First-principles data

PBE predicts that the Heusler MnCo$_2$Si(110) surface in Fm$\bar{3}$m (7.8 Å film) has a density of states N(E) averaged over approximately E$_F$ ± 0.2 eV of 0.667 states/eV per atom, a near-E$_F$ spin polarization of 19.37 % and a largest on-site spin moment of 3.276 Bohr magnetons. r2SCAN gives monoclinic nickel monoaluminide (NiAl) in C2/m a density of states N(E) averaged over approximately E$_F$ ± 0.2 eV of 0.489 states/eV per atom. PBE predicts that a thin film exposing the (001) face of tantalum carbide (TaC) (about 9 Å thick) has a density of states N(E) averaged over approximately E$_F$ ± 0.2 eV of 0.308 states/eV per atom. PBE gives the (110) surface of VFe in Pm-3m (10.2 Å film) (remark: doubtful) a density of states N(E) averaged over approximately E$_F$ ± 0.2 eV of 1.140 states/eV per atom, a near-E$_F$ spin polarization of 25.83 % and a largest on-site spin moment of 1.147 Bohr magnetons. optB88-vdW predicts that MnP-type chromium phosphide in Pnma has a density of states N(E) averaged over approximately E$_F$ ± 0.2 eV of 0.797 states/eV per atom. PBEsol predicts that a thin film exposing the (001) face of Co$_2$CuAl (about 8 Å thick (on the ordered crystal's own axes), with In for the outermost Al) has a density of states N(E) averaged over approximately E$_F$ ± 0.2 eV of 0.982 states/eV per atom, a near-E$_F$ spin polarization of -55.16 % and a largest on-site spin moment of 1.477 Bohr magnetons. PBEsol predicts that the monoclinic CoNiAl$_2$(100) surface in P2$_1$ (13.7 Å film) has a density of states N(E) averaged over approximately E$_F$ ± 0.2 eV of 0.667 states/eV per atom. PBEsol predicts that rock-salt TiN in Fm-3m has a density of states N(E) averaged over approximately E$_F$ ± 0.2 eV of 0.403 states/eV per atom and a mean Fermi velocity ⟨v$_F$⟩ of 7.322 10⁵ m/s. PBE gives the monoclinic Zr$_2$Ti$_3$N$_5$(100) surface in C2/m (18.0 Å film) a density of states N(E) averaged over approximately E$_F$ ± 0.2 eV of 0.445 states/eV per atom. PBE predicts that the (110) surface of cubic nickel diarsenide (NiAs$_2$) in Fm$\bar{3}$m (8.3 Å film) has a density of states N(E) averaged over approximately E$_F$ ± 0.2 eV of 0.496 states/eV per atom. r2SCAN predicts that the (001) surface of tetragonal WSi2 in I4/mmm (15.7 Å film) has a density of states N(E) averaged over approximately E$_F$ ± 0.2 eV of 0.272 states/eV per atom. LDA gives the orthorhombic HfWO$_4$(010) surface in Cmmm (13.9 Å film) a density of states N(E) averaged over approximately E$_F$ ± 0.2 eV of 0.722 states/eV per atom. PBE gives tetragonal SrRh$_2$Ge$_2$ in I4/mmm a density of states N(E) averaged over approximately E$_F$ ± 0.2 eV of 0.324 states/eV per atom. PBEsol predicts that Ti2CrN3 in P-3m1 has a density of states N(E) averaged over approximately E$_F$ ± 0.2 eV of 0.484 states/eV per atom, a near-E$_F$ spin polarization of 15.36 % and a largest on-site spin moment of 1.787 Bohr magnetons. PBEsol gives the B1 indium phosphide(110) surface (7.8 Å film) a density of states N(E) averaged over approximately E$_F$ ± 0.2 eV of 0.359 states/eV per atom. r²SCAN+D3(BJ)-ATM gives the hexagonal LuThAl$_6$(11$\bar{2}$0) surface in P$\bar{6}$m2 (6.3 Å film) a density of states N(E) averaged over approximately E$_F$ ± 0.2 eV of 0.702 states/eV per atom.